First-principles data

Within LDA, Co2CrSi Heusler alloy (remark: doubtful) is found to have a density of states within about 0.2 eV of the Fermi level of 0.747 states/eV per atom, a mean Fermi velocity of 1.652 10⁵ m/s and a spin polarisation near the Fermi level of 55.37 %.
Within GGA-PBEsol, Cd3Hg3S5Te (P3m1, no. 156) is found to have a formation energy of -0.33 eV/atom.
NiO (R-3m, no. 166) was studied in RPBE, where its net magnetic moment equals 0.00 μB/atom.
When unstrained BaTiO3 (Pm-3m) is measured, the band gap is 3.41 eV (thermal gap from high-temperature equilibrium conductivity (above 600 C), conductivity minimum vs PO2). Within HSE06, cubic BaTiO3 (+1.5% biaxial strain in the (110) plane, other dimensions held) is found to have a calculated band gap of 2.91 eV.
SnSiC2 (P-4m2, no. 115) was studied in rSCAN, where its lowest optical phonon at the zone centre (negative if imaginary) equals 241.3 cm⁻¹.
Within GGA-PBE, a sheet of CdMgCl4 (+0.8% biaxial strain in its plane) is found to have an electron affinity of 3.84 eV.
Ni3Au3InSn (Pmm2) was studied in GGA-PBEsol, where its density of states within about 0.2 eV of the Fermi level equals 0.831 states/eV per atom, its spin polarisation near the Fermi level equals -22.27 % and its largest spin moment on one atom equals 0.303 μB.
Within PET-OMat-S (machine-learned potential), FeCuBC (Amm2, no. 38) (remark: not the ground state) is found to have a formation energy of 0.36 eV/atom.
Within RPBE, PbFe2HfO6 (R32, no. 155) is found to have a density of states within about 0.2 eV of the Fermi level of 0.469 states/eV per atom, a spin polarisation near the Fermi level of -73.18 % and a largest spin moment on one atom of 2.658 μB.
CsGaO2 (Fd-3m, no. 227) (at 5 GPa) was studied in LDA, where its volume equals 18.1 Å³/atom.
In experiments on unstrained AgBr (Fm-3m), the electron mass is 0.29 m_e (weighted average over directions). Within LDA, zincblende AgBr (+1.5% biaxial strain in the (001) plane, other dimensions held) is found to have a mean electron effective mass of 0.19 m_e.
Th2AsN2 (I4/mmm, no. 139) (at 2 GPa) was studied in GGA-PBEsol, where its density of states within about 0.2 eV of the Fermi level equals 0.718 states/eV per atom.